r2SCAN predicts that Hf-site Pd (PdHf) in ferroelectric orthorhombic HfO$_{2}$ (remark: this charge state isn't settled) has a Bader charge of the Pd atom in charge state +2 of 1.47 e.